1. clean NiSi(010) surface (indexed in Pnma with b as the shortest axis), C atom (bonded to 3 H and N; one of 2 alike) of intact adsorbed HNMe2, areal coverage of 0.89 per square nanometer: r2SCAN on r2SCAN+rVV10 geometries (remark: the thin slab distorts; the surface is metastable, as it has a lower form) ground-state partial charge on C from Bader analysis 0.21 e, final-state Bader charge of C, including the core-hole charge -0.82 e, adsorbate Bader electron gain in the core-hole state (overstates charge transfer) 0.35, difference between the highest and lowest initial-state C 1s shifts of like atoms 0.09 eV
2. Si-I, Zn_i center, charge +1, spin 1/2, about Td symmetry, nucleus: Si with 4 Si at 2.36 to 2.42 Å and 1 Zn at 2.47 Å, 2.47 Å from the atom with the most spin, mean of 4 alike: HSE (remark: probably depends on the cell's size; the isotropic part lacks core polarization) smallest-magnitude principal value of the ²⁹Si hyperfine tensor -50.3 MHz, ²⁹Si A-tensor principal component of second-largest magnitude -53.4 MHz, largest-magnitude principal component of A(²⁹Si) -53.4 MHz
3. gas-phase reaction GaMe2I → GaMe2 + I: ωB97M-V//PBE0-D3(BJ) (remark: not checked against measurements) bond-breaking enthalpy at 298 K 319.4 kJ/mol, ΔG_rxn at 298 K and 1 bar 281 kJ/mol, ΔG_rxn at 500 K and 1 bar 254 kJ/mol, ΔG_rxn at 700 K and 1 bar 227 kJ/mol
4. the gas-phase reaction Hf(CH3)2Cp2 + SiH(OSiH3)3 → HfH(CH3)2Cp + Si(OSiH3)3(cyclo[CHCHCHCHCH]), second reactant: a molecular model of a hydride; surface modeled: silica: PBE0-D3(BJ)//ωB97X-D3(BJ) (remark: not checked against measurements; the saddle lies below the separated products; another of the model's groups binds in the highest saddle, which may lie too low) enthalpy of activation at 298 K (singlet pathway, from separated reactants) 151.5 kJ/mol
5. Si(OSiH3)(OH)F–OSiH3 + H2O (aqueous Si–O cleavage, SiO2 cluster model), alt. to lowest path found, associative mechanism, pure H₂O, 3 additional explicit H₂O: ωB97M-V/C-PCM//B3LYP-D4 (remark: this method missed its lab check) Gibbs energy of activation at 25 °C taken as the largest increase from the reactants or any preceding minimum 73.9 kJ/mol
6. Mo (Im-3m), Al-C pair (Al on Mo's site and interstitial C), 108-site supercell, 2.22 Å apart, sharing 4 host neighbours, C beside 5 Mo: r²SCAN change in relaxation volume upon pair formation 0.3 Å³, max. displacement of a matrix atom 0.36 Å, Al Bader charge 1.25 e, minimum Al-Mo distance 2.77 Å, off-center displacement of Al 0.03 Å, C Bader charge -1.66 e
7. wurtzite AlN (P63mc, hexagonal), C_N–Li_Al, global-minimum configuration found for each charge state: r²SCAN (remark: not checked against measurements) (1-/2-) thermodynamic transition level above the valence band edge 1.76 eV, pressure coefficient of ε(-1/-2) − EV 8 meV/GPa, pressure derivative of the (-1/-2) level depth below the conduction-band minimum 34 meV/GPa
8. initially bare CoSi2(111), ending in a Si-Co-Si trilayer, after adsorbing 8.2 F per nm², reaction 1/2 F2(g) → F(surface), periodic surface cell, 1.10 nm² in area: r2SCAN+rVV10 (remark: not checked against measurements) avg. reaction energy, zero to current coverage -4.45 eV, incremental reaction energy, averaged from 3.6 per nm² up to this coverage -4.70 eV
9. amorphous In-Ga-Zn-O (In:Ga:Zn = 2:1:2), O atom (neighbours In at 2.08 Å (which has 4 O), In at 2.10 Å (6 O), In at 2.12 Å (6 O); 3.67 Å from the defect) at interstitial H (charge -1; as H on metal; nearest metals In at 1.8 Å, Zn at 1.8 Å, In at 3.0 Å, Zn at 3.1 Å and Zn at 3.2 Å): LAK on r2SCAN geometries (remark: such values missed their lab check; a learned potential made the glass; usually not the lowest form at this charge) ¹⁷O quadrupole coupling constant (C_Q) 4.22 MHz, ηQ 0.46
10. zinc-blende GaP, Vac_Ga–Vac_P, charge +1, spin 1/2, about Cs symmetry, nucleus: Ga with 4 P at 2.34 to 2.41 Å, 5.77 Å from the atom with the most spin, mean of 2 alike: DD-PBE0 on HSE06 geometries (remark: the isotropic part lacks core polarization) A_iso(⁶⁹Ga) 40.1 MHz, anisotropic part (A∥ − a_iso)/2 of the ⁶⁹Ga hyperfine interaction 5.49 MHz
11. a-InGaZnO4 (cooling rate 270 K/ps), Zn atom (neighbours O at 1.85, 1.88, 2.08 and 2.09 Å; nearest metal In at 3.10 Å; 2.75 Å from the defect) at interstitial H (charge +1; as a hydroxyl; nearest metals In at 2.4 Å, In at 2.6 Å, Zn at 2.8 Å, Zn at 2.8 Å and Ga at 2.8 Å): r²SCAN (remark: such values missed their lab check; a learned potential made the glass) ⁶⁷Zn quadrupolar coupling constant C_Q -30.4 MHz, ηQ 0.76
12. gaseous GeCl3(NEtMe)⁺, doublet, cation of: trichloro(ethylmethylamino)germane: ωB97X-D3(BJ) (remark: the ion is at best metastable) zero-point energy 3.135 eV